First-principles data

HSE06 run on LaRhTiO6 (space group C2) finished: calculated band gap = 1.73 eV
r2SCAN run on rhombohedral Co3 Fe1 Ta2 (space group R-3m) finished: states at the Fermi level per eV per atom of its element (Ta 5d) = 1.07, states at the Fermi level per eV per atom of its element (Fe 3d) = 0.55, states at the Fermi level per eV per atom of its element (Co 3d) = 0.81